| crystal | symmetry | case | functional | remark | defect formation energy [eV] |
|---|---|---|---|---|---|
| Ir<sub>2</sub>CaGe<sub>2</sub> | I4/mmm | neutral vacant germanium site, relative to the pure elements, supercell of 25 atoms | PET-OMAD-S (machine-learned potential) | - | 2.87 |
| CuCsS | Cmcm | neutral vacant cesium site, relative to the pure elements, supercell of 36 atoms | r²SCAN+D4 | - | 2.88 |
| CoMoGe<sub>4</sub> | Pmc2<sub>1</sub> | neutral molybdenum self-interstitial, relative to the pure elements, supercell of 24 atoms | HSE06 | doubtful: it includes the strain energy of another functional's geometry | 2.82 |
| Be3CdZn3S7 | R3m | neutral S vacancy (site 6 of 7), 42-atom cell, from the pure elements | SevenNet-l3i5 (machine-learned potential) | - | 1.11 |
| HfNi6Sn | P4/mmm | neutral Sn vacancy, 32-atom cell, from the pure elements | r2SCAN | - | 3.08 |
| MgNiAu6 | P4/mmm | neutral Au-on-Ni antisite, 32-atom cell, from the pure elements | PET-OMat-S (machine-learned potential) | - | -0.36 |
| SnCaSr<sub>2</sub>Te<sub>4</sub> | P2/m | neutral vacant strontium site (site 2 of 2), relative to the pure elements, supercell of 32 atoms | MACE-MPA-0 (machine-learned potential) | - | 3.92 |
| Be<sub>2</sub>SeTe | P-4m2 | neutral oxygen at an interstitial site, relative to the pure elements, supercell of 32 atoms | HSE06 | doubtful: it includes the strain energy of another functional's geometry | -0.76 |
| Ba<sub>4</sub>GeP | Fddd | neutral vacant phosphorus site, relative to the pure elements, supercell of 24 atoms | SevenNet-l3i5 (machine-learned potential) | - | 2.41 |
| Ga<sub>3</sub>In<sub>4</sub>As<sub>6</sub>Sb | R3m | neutral vacant indium site (site 4 of 4), relative to the pure elements, supercell of 42 atoms | LDA | doubtful: it includes the strain energy of another functional's geometry | 3.28 |
| Al<sub>2</sub>GaInN<sub>4</sub> | P3m1 | neutral aluminum antisite on the gallium site (site 1 of 2), relative to the pure elements, supercell of 48 atoms | N12 | doubtful: it includes the strain energy of another functional's geometry | -1.46 |
| CrMoWC<sub>3</sub> | P3m1 | neutral vacant molybdenum site, relative to the pure elements, supercell of 24 atoms | PET-OMat-S (machine-learned potential) | - | 5.95 |